Calculated properties

| Crystal | Symmetry | System | Functional | Optical absorption threshold at 10 per micron [eV] | Optical reflectance for 589 nm light [%] | 589 nm refractive index | Extinction coefficient at 589 nm | 193 nm refractive index | Extinction coefficient at 193 nm |
|---|---|---|---|---|---|---|---|---|---|
| Sc2InGa2N5 | I4mm, tetragonal | - | PBEsol | 2.821 | 29.39 | 3.340 | 0.291 | 2.236 | 1.873 |
| K2TiBr4I2 | C2/m, monoclinic | pressure: 3 GPa | r²SCAN | 1.592 | 21.65 | 2.182 | 1.008 | 1.921 | 0.331 |